With DFT (r2SCAN), we obtain for BaV6O11 (P63/mmc) a formation energy of -2.80 eV/atom. With hybrid DFT (HSE06), we obtain for ErNaTe₂ (R3̄m) (remark: 4f levels left out) a computed band gap of 1.80 eV. Calculations on LuAuO2 (P63/mmc) with r2SCAN+rVV10 yield a volume of 15.4 Å³/atom. With PBE linear response, Monte Carlo, we obtain for C15 Fe₂Hf (transition: Curie) a Curie temperature by linear response of 824 K. In the lab, it shows a Curie temperature of 591 K (MgCu2 type).